1. Zn diffusion along the Σ17 (410)[001] symmetric tilt grain boundary in fcc Cu: RPBE (remark: the same calculation in r2SCAN missed its lab check; may depend on the cell's width) activation energy difference relative to bulk diffusion, along the easiest direction -1.04 eV, activation energy in the easiest direction minus the bulk value, plus the segregation energy -1.22 eV
2. rearranged m-ZrO2(001) slab with HF adsorbed on the bare surface at an areal density of 8.4 nm⁻², in-plane supercell area: 1.07 nm2: HSE06//r2SCAN+rVV10 (remark: a rebuilt layer, which a real surface needn't reach) shift of the vacuum level from the unmodified surface, relative to the potential deep in the slab -0.28 eV
3. a-Ga-Zn-O (cation ratio Ga:Zn = 1:1), without defects: r2SCAN ΔSCF (remark: such values missed their lab check; a learned potential made the glass) change in the mean O 1s − Zn 2p binding-energy difference relative to crystalline ZnO, highest of 8 quenched samples 0.03 eV, 1σ of Δ⟨E_B(O 1s) − E_B(Zn 2p)⟩ over 8 quenched samples 0.1 eV
4. HfO2(001) (monoclinic, hydroxylated, bridging OH at 7.6 nm⁻²), O atom (in C5HF6O2; bonded to C; accepting 2 H bonds from O) of reacted hexafluoroacetylacetone (enol) (split into C5HF6O2 (on Hf) and H (on O)), coverage = 0.95/nm2: PBEsol ΔSCF on r2SCAN+rVV10 geometries (remark: not checked against measurements; other products may be lower) O 1s CLBE shift referenced to the O bonded to C in the free Hhfac molecule -2.02 eV
5. TiCpCl3 adsorbed on Al-terminated Al3Ti(110) precovered with 5.0 C2H5 per nm², 1.4 nm² cell: RPBE//rev-vdW-DF2 (remark: the same calculation in rev-vdW-DF2 missed its lab check on clean surfaces) surface binding energy of the adsorbate, E_b (negative if bound) 0.26 eV
6. α-cristobalite SiO2(101) with 4.9 single silanols per nm², band of the Hf-N stretch of NH2 bonded to Hf (mixed with the rock of NH2 bonded to Hf; one mode per cell) at the reacting site after the step O-HfI3* + NH3 → O-HfI2(NH2)* + HI (earlier: HfI4 binds at O-H and loses I as HI), 1.6 nm² cell: rev-vdW-DF2 (remark: such values missed their lab check in r2SCAN+rVV10; the product may have lower forms) harmonic frequency 581 1/cm
7. single adsorbed titanium atom on (0001)-oriented ruthenium strained 1.5% in biaxial tension: RPBE (remark: not checked against measurements) hopping barrier along the easiest diffusion direction 0.354 eV
8. wurtzite AlN, Ca–Hf complex (Ca_{Al}–Hf_{Al}), charge +1, spin 1/2, about C1 symmetry, nucleus: Al with 4 N at 1.85 to 1.90 Å, 1.9 Å from the atom with the most spin, the higher in isotropic coupling's size of 2 such: PBEsol on HSE06 geometries aluminum-27 nuclear quadrupole coupling eQV_zz/h 5.13 MHz, spin-up minus spin-down electron count in the atom's Voronoi cell -0.002 electrons